First-principles data

Task: estimate the r2SCAN+rVV10 result for orthorhombic NbNF2 (space group Pbca, no. 61).
Answer: mean atomic volume 13.2 Å3/atom

Q: What does r2SCAN+U+rVV10 give for monoclinic WCrO2Cl4 (space group C2/m, no. 12)?
A: The mean atomic volume is 19.0 Å3/atom.